Computed values

rev-vdW-DF2 run on bare W(110), ordered monolayer of the alcohol C4H10O (R-OH → RO* + ½ H2, R = butyl) (remark: not checked against measurements; a small difference, which magnifies errors) finished: grafting energy per additional molecule between grafting densities of 3.54 and 4.04 nm⁻² (negative = favourable) = -1.5 eV, grafting energy per additional molecule between grafting densities of 4.04 and 4.72 nm⁻² (negative = favourable) = -0.9 eV
r2SCAN meta-GGA run on amorphous indium-gallium oxide (1:1 In:Ga), O atom (bonded to 2 In and 1 Ga; 2.73 Å from the defect) at an O vacancy (charge 0; the missing O was bonded to 2 In and 1 Ga; nearest metals In at 1.6 Å, In at 1.8 Å, Ga at 2.2 Å, Ga at 3.6 Å and Ga at 3.7 Å) (remark: such values missed their lab check; a learned potential made the glass) finished: ¹⁷O quadrupole coupling C_Q (eQV_zz/h) = 5.67 MHz, quadrupolar asymmetry parameter η_Q = 0.21